Formula, Case, Method, Remark, Result
O vacancy in the vicinity of the a-Al2O3/a-ZrO2 interface, "2.0 Å into the amorphous Al2O3 from interface 2, at a site bonded to 3 Al + 1 Zr", TASK, one site in one model; a metastable level in HSE06; includes a wider rearrangement of the stack; not converged with the cell's size; the same calculation in HSE06 missed its lab check, +1/0 trap level above the valence band edge of amorphous ZrO2 3.20 eV
H_i point defect near the interface of a-ZrO2 on a-SiO2, "0.8 Å into the amorphous SiO2 from interface 1, bonded to 1 O at charge +1, bonded to 1 Zr at charge -1", r2SCAN, one site in one model; includes a wider rearrangement of the stack; not converged with the cell's size; its depth differs with its charge; the same calculation in HSE06 missed its lab check, +1/-1 trap level above the valence band edge of amorphous ZrO2 2.83 eV